Calculated properties

We ran r²SCAN on Cu2TiAl in P63/mmc and found that its L* is 77, its redness (a*) is -2, its CIELAB b* is 4 and its CIE 1976 a,b chroma is 4.